Computed values

Lu2MgO4 (space group I4/mmm, no. 139) by PBE → theoretical band gap 3.3 eV
CoRh (space group P-6m2, no. 187) by PBE (remark: without LO-TO splitting) → top optical phonon 259 cm-1
Al3BGa2N6 (space group Cm, no. 8) by r2SCAN → mean electron mass 0.30 m_e
GdInN2 (space group R-3m, no. 166), under biaxial strain of +3% in the (0001) plane by PBE → strain normal to the (0001) plane -1.882 %
BaAg2Ga (space group R-3m) by PBEsol → lattice constant a 4.571 Å, lattice constant c 17.07 Å, density 6.818 g/cm³, mean distance to the nearest neighbour 2.847 Å
Pb2SnTiO6 (space group Pmm2), -0.8% biaxial strain in the (001) plane by LDA (remark: doubtful) → hole mass (harmonic mean over directions) 0.627 m_e
HgS2Zn (space group P3m1, no. 156), at the lattice parameters of HgZnSe2 by PBE → lowest optical phonon at the zone centre (negative if imaginary) 43.92 cm⁻¹
Ba2In2O5 (space group Ima2), +0.5% uniaxial strain along [001] by PBE → longest distance from Ba to its first shell of neighbours 2.897 Å, mean transverse strain -0.137 %
Sn4SSe7 (space group Pm) by LDA (remark: doubtful: it includes the strain energy of another functional's geometry) → energy of formation -0.2 eV/atom
Ge3Rh2Zn (space group Fmm2, no. 42) by AM05 → density of states within about 0.2 eV of the Fermi level 0.441 states/eV per atom
Ti2S3Te (space group P3m1) by optB88-vdW → density of states within about 0.2 eV of the Fermi level 0.637 states/eV per atom
rock-salt LaN, under biaxial strain of +3% in the (001) plane by PBE+D3(BJ) → energy relative to the unstrained cell 23.52 meV/atom, mean in-plane stress, positive in tension 6.382 GPa
Mo4SSe7 (space group Pm, no. 6) by LDA → theoretical smallest direct gap 1.209 eV
BN, nanosheet, under an in-plane biaxial strain of +2% by HSE06@PBE → theoretical smallest direct gap 5.976 eV
Li3Na3P2 (space group P3m1, no. 156) by PET-MAD-S 1.6 (machine-learned potential) → energy of formation -0.6 eV/atom
Hf2TiNbN4 (space group Pmn21), +2% biaxial strain in the (001) plane by PBE → lattice constant a 3.124 Å, lattice constant b 11.04 Å, lattice constant c 5.238 Å, density 10.19 g/cm³, mean distance to the nearest neighbour 2.205 Å, shortest distance from Ti to its first shell of neighbours 2.187 Å